In the lab, Y2O3 (cubic, Ia-3) shows a mean surface energy of 1.66 J/m² (surface enthalpy). Calculations on the (10-11) surface of A-type yttrium(III) oxide (P-3m1) (22.1 Å thick film) with DFT (r2SCAN) yield a surface energy of 2.08 J/m².
With r²SCAN+SOC, we obtain for the (010) surface of Hf2NbWC4 (C2/m) (6.3 Å film) a density of states within about 0.2 eV of the Fermi level of 0.403 states/eV per atom.
With DFT (PBEsol), we obtain for AlGaGeO5 (Cmc21) an energy of formation of -2.22 eV per atom.
With BEEF-vdW, we obtain for a tin-for-hafnium substitution in tetragonal HfTa2N (P4/nmm) (1 out of 8) (remark: doubtful: it includes the strain energy of another functional's geometry) a substitution energy of 5.12 eV.